## Ca2Pt3Sn (R-3m, no. 166), Al replacing Pt, 1 in 12
r2SCAN results
unit-cell edge length a: 5.632 Å
c lattice constant: 13.17 Å
mean distance between the dopant and its 12 nearest neighbours: 3.001 Å
volumetric strain based on volume per atom: 0.445 %